- Ga3AlN4 [I-42m], -4.5% uniaxial strain along [001], other dimensions held: r²SCAN lowest optical phonon frequency at Γ (imaginary shown as negative) 212.5 1/cm
- MgSn2 [C2/c, #15]: N12 calculated energy gap 0.00 eV
- SrAgZnSi2 [I-4m2, #119]: HSE lowest optical phonon frequency at Γ (imaginary shown as negative) 86.89 1/cm
- KCu2NbS4 [Ama2, #40]: r2SCANh calculated energy gap 2.71 eV
- Ta2W2CN3 [Pmm2, #25]: GGA-PBEsol bulk modulus B 376 GPa
- CdSnSiO5 [C2/c], -0.8% uniaxial strain along [001]: r2SCAN+SOC cell volume per atom 12.1 Å^3/atom
- YAuZn2Ge [I4mm]: GGA-PBEsol bulk resistivity at room temperature 23.5 μΩ-cm
- CaGe2Ir2 [I4/mmm, #139]: rSCAN calculated energy gap 0.00 eV
- Ba3HfSn2O9 [P-3m1, #164]: SevenNet-l3i5 (machine-learned potential) c44 93.31 GPa, VRH Poisson's ratio 0.241, longitudinal acoustic velocity (polycrystalline average) 6.078 km s⁻¹, S-wave velocity of the polycrystalline material 3.552 km s⁻¹, elastic Debye temperature θD 478.5 K
- Al5P3NSb [R3m, #160]: SOGGA density of states within about 0.2 eV of the Fermi energy 0.115 states/eV per atom
- HfGe3O8 [C2/m, #12]: HSE calculated direct gap Eg,dir 3.957 eV
- AuSbAs [P3m1, #156]: optB86b-vdW density of states within about 0.2 eV of the Fermi energy 0.470 states/eV per atom
- La4PAsSb2 [P2/m, #10]: HSE (remark: without LO-TO splitting) top zone-centre optical mode 207 1/cm
- MoGeO2 [C2/m, #12]: HSE elastic Debye temperature θD 517.7 K
- InGa2Te2 [R3m, #160]: GGA-PBEsol formation energy from the elements -0.19 eV per atom
- MoPt2 [Immm], +1.6% biaxial strain in the (100) plane: HISS calculated energy gap 0.00 eV
- TaV5 [Cmmm, #65], at the lattice parameters of TaW5: MS1 density of states within about 0.2 eV of the Fermi energy 2.008 states/eV per atom
- TiGeO4 [I-4m2, #119], -2% biaxial strain parallel to (001): r²SCAN lowest optical phonon frequency at Γ (imaginary shown as negative) 200.5 1/cm, average κL at 300 K 20.54 W m-1 K-1, lattice thermal conductivity perpendicular to the c axis at 300 K 23.89 W m-1 K-1, phonon thermal conductivity along the c-axis at 300 K 13.84 W m-1 K-1, average lattice thermal conductivity of the isotopically pure crystal at 300 K 20.87 W m-1 K-1
- CuAu-I-type MnPd, +0.5% biaxial strain parallel to (001): HSE density of states within about 0.4 eV of the Fermi energy 0.242 states/eV per atom, maximum zone-centre phonon frequency ω_max of the modelled cell 207.0 1/cm, largest atomic spin magnetic moment 4.522 μ_B, energy difference ΔE with respect to the unstrained lattice 0.289 meV atom⁻¹, average in-plane stress (tensile positive) 0.685 GPa; vs measured: unstrained MnPd (CuAuI type, P4/mmm): ordered moment 4.4 μB (for Mn, 298 K, neutron diffraction)
- HfZrS4 [C2/m]: r2SCAN+D3(BJ) lattice parameter along the a axis 12.13 Å, b lattice parameter 3.648 Å, unit cell dimension c 6.320 Å, density ρ 4.800 g/cm³, average nearest-neighbor distance 2.540 Å, interaxial angle β in the conventional cell 100.0 deg
- KPN2 [Fd-3m, #227], at the lattice parameters of RbPN2: HSE calculated direct gap Eg,dir 3.770 eV
- Sc3C2 [P-3m1]: r²SCAN lattice parameter along the a axis 3.366 Å, unit cell dimension c 8.483 Å, density ρ 3.170 g/cm³, average nearest-neighbor distance 2.242 Å
- Heusler MnIr2Al [Fm-3m, #225]: r²SCAN density of states within about 0.2 eV of the Fermi energy 0.562 states/eV per atom, ⟨vF⟩ 3.367 10⁵ m/s, spin polarization around the Fermi energy 88.16 %, largest atomic spin magnetic moment 3.704 μ_B
- SrZrP2O8 [C2/m, #12]: HSE06+BSE binding energy of the lowest zero-momentum exciton 1.197 eV, lowest dipole-allowed exciton energy 4.825 eV, real part of the complex refractive index at 589 nm with excitonic effects 1.816